First-principles data

compound	space group	case	functional	remark	result
AlKSb$_{4}$	No. 62	neutral point defect V$_{Al}$, Al-rich regime	r²SCAN+rVV10	-	formation energy 1.75 eV
Cr$_{7}$GaCa$_{8}$F$_{40}$	No. 2	-	r²SCAN+U	-	theoretical band gap with spin-orbit coupling 3.34 eV
MgCa$_{3}$Ge$_{2}$O$_{8}$	No. 14	-	r²SCAN	-	bulk modulus 97 GPa
InCdCuSe$_{3}$(110)	No. 122	-	r²SCAN+rVV10	-	surface energy 0.52 J/m2
CuY$_{5}$S$_{4}$	No. 12	neutral point defect V$_{Y}$, Y-rich regime	r²SCAN	-	formation energy 1.86 eV
ordered Zr$_{0.25}$Ti$_{0.75}$N	No. 65	B at infinite dilution	r²SCAN	-	heat of solution of B on N's site -0.50 eV; heat of solution of B on N's site at saturation 0.69 eV; change of volume by one atom of B on N's site 3.4 Å³
W$_{8}$Ba$_{7}$KO$_{32}$	No. 82	-	r²SCAN	the magnetic order is undecided	largest atomic moment 0.05 μB; magnetisation 0.01 T; size of the spin polarisation at Fermi level 80 %; lead of parallel spins over the best other order 1 meV per magnetic atom
Ta$_{32}$ScCa$_{7}$O$_{88}$	No. 149	-	r²SCAN	-	density 7.61 g/cm³; energy above competing phases 10 meV/atom; cohesive energy 7.29 eV/atom; states at Fermi level 0.15 per eV per atom
CrHfSi(210)	No. 62	-	r²SCAN	on (210), with the saddle 0.23 eV below the gas	barrier to splitting gaseous NH3 in r2SCAN 0.00 eV
Al$_{4}$Ag$_{5}$(110)	No. 63	-	r²SCAN	-	surface energy 0.86 J/m2
Fe$_{2}$ThSiC(111)	No. 63	-	r²SCAN+rVV10	-	surface energy 2.36 J/m2
Al$_{4}$ThC$_{4}$(110)	No. 87	-	r²SCAN	-	surface energy 1.76 J/m2
WNbB(130)	No. 63	-	r²SCAN	-	surface energy 3.84 J/m2
TaCoCa$_{2}$O$_{6}$	No. 11	-	r²SCAN+U	-	shear modulus 90 GPa; Young's modulus 230 GPa
Fe$_{5}$Ge$_{2}$	No. 166	-	r²SCAN	-	largest atomic moment 2.73 μB; magnetisation 1.69 T; size of the spin polarisation at Fermi level 30 %; lead of parallel spins over the best other order 53 meV per magnetic atom
Mo$_{2}$LaSbO$_{9}$	No. 15	point defect Sr$_{La}$	r²SCAN, against HSE06's band edges	-	defect's donor level, below the conduction-band bottom 3.33 eV; defect's acceptor level, above the valence-band top 1.07 eV; defect's deepest level, from the nearer band edge 1.07 eV